Calculated properties

Formula; Case; Theory; Remark; Hf 4f7/2 core-electron binding energy (CEBE) from the adsorbate-free substrate's vacuum level on a scale anchored to one measured line [eV]
amorphous HfO2 bearing 6.7 OH groups per square nanometer; "surface Hf atom (bonded to 6 O, and to O of the adsorbate; 3.2 Å below the adsorbate-free surface's top heavy atom) beside reacted HCOOH (split into CHO2 (on Hf) and H (on O)), adsorbed at an areal density of 0.84/nm²"; r2SCAN ΔSCF on r2SCAN+rVV10 geometries; "its lab check passed, but had no case like this; one small patch, and a learned potential made the glass; its calibration, in a metal, may not carry over; other products may be lower; less sure for a transition metal in a compound"; 20.73